According to DD-PBE0 on HSE06 geometries, B on C's site in 3C-SiC in F-43m (3C polytype, charge 0, spin 1/2, about C1 symmetry) has a sum of B atomic spin populations of 0.31 electrons, a sum of C atomic spin populations of 0.48 electrons and a sum of Si atomic spin populations of 0.21 electrons.